{"formula": "4H-CSi", "sg": "P63mc, no. 186", "case": "Si-site Au, 4H polytype, charge 0, spin 3/2, on the hexagonal site of Si, about C3v symmetry, nucleus: Au with 4 C at 2.12 to 2.13 Å, part of the defect and with the most spin", "xc": "DD-PBE0 on HSE06 geometries", "Voronoi spin population of the atom [electrons]": 0.614}